[PET-MAD-S 1.6 (machine-learned potential)] trigonal V₂Nb₂CN [P3m1, trigonal]: elastic modulus C11 = 350.7 GPa, elastic modulus C12 = 110.5 GPa, elastic modulus C13 = 135.9 GPa, elastic modulus C33 = 370.1 GPa, elastic modulus C44 = 8.61 GPa